Simulation summary

1. hafnium niobium platinum sulfide HfNbPtS6 [P3m1, no. 156], neutral antisite S on the Hf sublattice, supercell of 36 atoms: r2SCAN+D3(BJ) N(E) within ~0.4 eV of EF 0.222 states/eV per atom
2. intermetallic Sc3Zn8Al [R3m, no. 160], Sn-on-Al substitution, sublattice concentration 1/4: LDA N(E) within ~0.4 eV of EF 0.711 states/eV per atom
3. Th3P4-type Pa3As4, neutral interstitial As, supercell of 28 atoms: HSE06 N(E) within ~0.4 eV of EF 0.847 states/eV per atom
4. CuAl2-type AgIn2, Sr-on-In substitution, sublattice concentration 1/16: r2SCAN N(E) within ~0.4 eV of EF 0.359 states/eV per atom
5. intermetallic Sc5Ag4Al [P4/mmm, no. 123]: r2SCAN+D3(BJ) N(E) within ~0.4 eV of EF 0.782 states/eV per atom
6. PdNiGe [P4/nmm]: HISS N(E) within ~0.4 eV of EF 0.131 states/eV per atom
7. intermetallic SrCa4Au2 [P2_1/m, no. 11]: PBEsol N(E) within ~0.4 eV of EF 0.836 states/eV per atom, G_Hill 10.70 GPa, modulus of elasticity (Hill average) 28.54 GPa, Poisson's ratio from the Hill-averaged bulk and shear moduli 0.334, longitudinal sound velocity vl (polycrystalline) 2.969 km s⁻¹, vt (polycrystal) 1.484 km s⁻¹
8. intermetallic YZr2Pd9 [P4/mmm, no. 123]: PBEsol N(E) within ~0.4 eV of EF 0.161 states/eV per atom
9. hafnium titanium nitride HfTi7N8 [Cmmm, no. 65]: HSE06 N(E) within ~0.4 eV of EF 0.334 states/eV per atom
10. TiCo6Al [P4/mmm], neutral Co vacancy (next to 8 Co and 4 Ti), 32-atom cell: r2SCAN (remark: doubtful) N(E) within ~0.4 eV of EF 0.697 states/eV per atom, spin polarization near EF -60.58 %, total spin magnetic moment of the cell 27.85 μ_B, maximum atom-resolved spin moment 1.608 μ_B
11. strontium rhodium arsenide SrRhAs [P2_13, no. 198]: PBEsol N(E) within ~0.4 eV of EF 0.326 states/eV per atom, G_Hill 17.74 GPa, modulus of elasticity (Hill average) 49.68 GPa, c11 93.40 GPa, c12 78.05 GPa, c44 30.73 GPa
12. intermetallic FeMn2Co3Pt4 [Amm2, no. 38]: r2SCAN N(E) within ~0.4 eV of EF 0.610 states/eV per atom, spin polarization near EF -37.78 %, maximum atom-resolved spin moment 4.053 μ_B
13. Ba5AuAg4 [P4/mmm], neutral Ba vacancy (site 1 of 3), 40-atom cell: r2SCAN+SOC N(E) within ~0.4 eV of EF 0.761 states/eV per atom
14. intermetallic AgGa2Al5 [C2/m, no. 12]: r2SCAN N(E) within ~0.4 eV of EF 0.321 states/eV per atom
15. Y2C2Se [P-1, no. 2], O-on-C substitution (site 2 of 2), sublattice concentration 1/12: PBEsol N(E) within ~0.4 eV of EF 0.284 states/eV per atom
16. BaMn2Sn2 [I4/mmm], neutral Ba vacancy, 25-atom cell: PBEsol N(E) within ~0.4 eV of EF 0.524 states/eV per atom, total spin magnetic moment of the cell 0.000 μ_B, maximum atom-resolved spin moment 3.650 μ_B
17. titanium vanadium ruthenium oxide Ti2VRuO6 [R3, no. 146], neutral antisite Ti on the Ru sublattice, supercell of 40 atoms: r2SCAN N(E) within ~0.4 eV of EF 0.427 states/eV per atom, spin polarization near EF 37.84 %, total spin magnetic moment of the cell 11.92 μ_B, maximum atom-resolved spin moment 1.993 μ_B
18. intermetallic WMoNi2 [P4/mmm, no. 123], Nb-on-W substitution, sublattice concentration 1/8: HSE06 N(E) within ~0.4 eV of EF 0.629 states/eV per atom
19. lacunar spinel Nb4GaS8: r2SCAN N(E) within ~0.4 eV of EF 0.481 states/eV per atom
20. intermetallic Co2AgAl2 [R3m, no. 160]: r2SCAN+rVV10 N(E) within ~0.4 eV of EF 0.542 states/eV per atom, spin polarization near EF -38.43 %, maximum atom-resolved spin moment 1.639 μ_B
21. strontium tungsten oxide SrW4O12 [Im-3m, no. 229], neutral W vacancy defect, supercell of 34 atoms: PBEsol N(E) within ~0.4 eV of EF 0.357 states/eV per atom
22. Re3MoO12 [Pmmm], Nb substituting for Re (site 1 of 2), 1 in 6: r2SCAN N(E) within ~0.4 eV of EF 0.166 states/eV per atom
23. intermetallic RuPdGa2 [Fm-3m, no. 225], Fe-on-Ru substitution, sublattice concentration 1/8: r2SCAN+rVV10 N(E) within ~0.4 eV of EF 0.392 states/eV per atom, spin polarization near EF 1.66 %, total spin magnetic moment of the cell 1.418 μ_B, maximum atom-resolved spin moment 2.085 μ_B
24. AlB2-type MoB2, Se-on-B substitution, sublattice concentration 1/16: r2SCAN+SOC N(E) within ~0.4 eV of EF 0.503 states/eV per atom